Simulation summary

Q: What does r²SCAN give for a Zn atom (bonded to 4 O; to 5 O without the defect; 3.57 Å from the defect) at an O vacancy with one H 2.6 Å away (charge -1; as H on metal; the missing O was bonded to 2 In and 1 Zn; the metals nearest to the vacant site are Zn at 1.7 Å, In at 1.7 Å, In at 1.9 Å, In at 3.2 Å and Zn at 3.7 Å) in amorphous In-Zn-O with In:Zn = 1:2 (remark: such values missed their lab check; a learned potential made the glass; metals trap two of the electrons, and in HSE06 such forms are almost never as stable as charge +1)?
A: The quadrupole coupling C_Q of ⁶⁷Zn is -16.7 MHz and the field-gradient asymmetry η is 0.44.

Q: What does r2SCAN with semicore states give for a Zn atom (bonded to 4 O at 1.89 to 2.02 Å) (the lower in coupling of 2 such) in amorphous In-Ga-Zn oxide (In:Ga:Zn = 2:3:1) (defect-free, quenched sample 6) (remark: such values missed their lab check; a learned potential made the glass; the sign means little, as η is near 1)?
A: The quadrupole coupling C_Q of ⁶⁷Zn is 15.2 MHz.

Task: estimate the r²SCAN result for a Zn atom (bonded to 3 O and 1 H; to 4 O without the defect; 1.89 Å from the defect) at an O vacancy holding two H (charge +2; as one H on metal and a hydroxyl; the missing O was bonded to 4 Zn; nearest metals Zn at 1.7 Å, Zn at 2.0 Å, Zn at 2.2 Å, Zn at 2.6 Å and In at 3.1 Å) in amorphous In-Zn oxide (In:Zn = 1:5) (remark: such values missed their lab check; a learned potential made the glass; includes a lasting rearrangement of the glass).
Answer: quadrupole coupling C_Q of ⁶⁷Zn 27.2 MHz and field-gradient asymmetry η 0.54

Task: estimate the LAK on r2SCAN geometries result for a Zn atom (bonded to 4 O at 1.91 to 2.05 Å) in amorphous Ga-Zn-O with Ga:Zn = 1:5 (defect-free, quenched sample 7) (remark: such values missed their lab check; a learned potential made the glass).
Answer: quadrupole coupling C_Q of ⁶⁷Zn 22.5 MHz

Task: estimate the HSE06 on r2SCAN geometries result for a Zn atom (bonded to 4 O; 3.49 Å from the defect) at an O vacancy holding one H (charge +1; as H on metal; the missing O was bonded to 2 Ga and 1 Zn; nearest metals Ga at 1.6 Å, Ga at 2.0 Å, Zn at 2.5 Å, Zn at 3.1 Å and Zn at 3.3 Å) in amorphous Ga-Zn-O with Ga:Zn = 1:1 (remark: such values missed their lab check; a learned potential made the glass; the sign means little, as η is near 1).
Answer: quadrupole coupling C_Q of ⁶⁷Zn -19.1 MHz

Task: estimate the r²SCAN result for a Zn atom (bonded to 4 O; 2.51 Å from the defect) at an O vacancy holding two H (charge +2; as one H on metal and a hydroxyl; the missing O was bonded to 2 Ga and 2 Zn; nearest metals Ga at 1.9 Å, Zn at 1.9 Å, Ga at 2.4 Å, Zn at 2.5 Å and Zn at 3.3 Å) in amorphous Ga-Zn-O with Ga:Zn = 2:1 (remark: such values missed their lab check; a learned potential made the glass).
Answer: quadrupole coupling C_Q of ⁶⁷Zn -20.8 MHz and field-gradient asymmetry η 0.66

Q: What does LAK on r2SCAN geometries give for a Zn atom (neighbours O at 1.88, 1.91, 2.01 and 2.31 Å; nearest metal Ga at 2.89 Å; 2.7 Å from the defect) at interstitial H (charge +1; as a hydroxyl; nearest metals Ga at 2.4 Å, Ga at 2.4 Å, Ga at 2.6 Å, Zn at 2.7 Å and Zn at 3.1 Å) in amorphous Ga-Zn-O with Ga:Zn = 5:1 (remark: such values missed their lab check; a learned potential made the glass; the sign means little, as η is near 1)?
A: The quadrupole coupling C_Q of ⁶⁷Zn is -38.3 MHz and the field-gradient asymmetry η is 0.99.

Task: estimate the r²SCAN result for a Zn atom (bonded to 4 O; 2.56 Å from the defect) at an O vacancy holding two H (charge +2; as one H on metal and a hydroxyl; the missing O was bonded to 2 Ga and 1 Zn; nearest metals Ga at 1.8 Å, Ga at 1.9 Å, Zn at 2.6 Å, Ga at 2.9 Å and Ga at 3.7 Å) in amorphous oxide with a metal composition of In:Ga:Zn = 1:4:1 (remark: such values missed their lab check; a learned potential made the glass).
Answer: quadrupole coupling C_Q of ⁶⁷Zn 26.2 MHz and field-gradient asymmetry η 0.53